DFT results

(100)-oriented VNbO4 surface [No. 35], film 9.9 angstroms in thickness
functional: HSE06 hybrid DFT
remark: doubtful: it includes the strain energy of another functional's geometry
surface energy: 1.13 J/m2

VGaO3 [P63/mmc], (10-10) surface, 10.9 Å film
functional: DFT (PBEsol)
remark: doubtful: this method may have relaxed the cell to another structure than the given one
surface energy: 0.95 J/m2

(11-20)-oriented MgHg3SeTe3 surface [No. 160], film 6.8 angstroms in thickness
functional: r2SCAN meta-GGA
surface energy: 0.22 J/m2

(001)-oriented V4AlSe8 surface [No. 216], film 15.1 angstroms in thickness
functional: DFT (PBEsol)
surface energy: 0.35 J/m2

Ni6Cu3Sn2Sb [P-3m1], (10-10) surface, 7.2 Å film
functional: PET-OMat-S (machine-learned potential)
surface energy: 1.24 J/m2

(0001)-oriented V3C2 surface [No. 167], film 6.8 angstroms in thickness
functional: r2SCAN meta-GGA
surface energy: 3.22 J/m2

(100)-oriented In5N2P2Sb surface [No. 119], film 7.8 angstroms in thickness
functional: PET-OMAD-S (machine-learned potential)
surface energy: 0.57 J/m2

(10-10)-oriented SrPt2Ge surface [No. 194], film 7.5 angstroms in thickness
functional: HSE06 hybrid DFT
remark: doubtful: it includes the strain energy of another functional's geometry
surface energy: 1.25 J/m2